DFT results

r²SCAN on HSE06 geometries run on AlN, Vac_{N}-Y_{Al} associate, charge state -2, total spin 1/2, point group approx. Cs finished: total aluminum spin population = 0.49 electrons, total nitrogen spin population = 0.25 electrons, total yttrium spin population = 0.26 electrons